Simulation summary

Calculations on kotulskite (palladium monotelluride) with DFT (r2SCAN) yield an occupied Pd d-band center of -3.26 eV.